First-principles data

formula	space group	theory	spectral width of the hyperbolic regime [eV]	mean imaginary part of the interband dielectric function from 800 to 2500 nm
orthorhombic Hf2Pt2CuZn	No. 72	r²SCAN	0.00	39
Sc2HfRh9	P4/mmm	r²SCAN	0.00	56
monoclinic Ca2AgGaN	No. 11	r²SCAN	0.12	21
CaMg2Ga2	I4/mmm	r²SCAN	0.00	19